First-principles data

## MoTaW2 in F-43m, No. 216
LAK results
E_form: -0.10 eV per atom